Computed values

Calculations on the (010) surface of SrAg2GaSn (Imm2) (4.5 Å film) with DFT-r2SCAN yield a mean NN distance of 2.759 Å, a z_max − z_min of the slab's atomic positions of 2.462 Å and a separation of the closest pair of atoms of 2.605 Å. With DFT-PBEsol, we obtain for WMo8 (I4/mmm) a min. optical phonon freq. at Γ (imag. as negative) of 126.0 cm^-1. With DFT-r2SCAN, we obtain for Sn_Ga (next to 3 As and 1 P) in Ga3AlPAs3 (Pmm2) (1 out of 12) a substitution energy E_sub of 1.91 eV. Calculations on AsS2 (P-3m1) with DFT (LDA) yield a density of states N(E) averaged over approximately EF ± 0.4 eV of 0.435 states/eV per atom.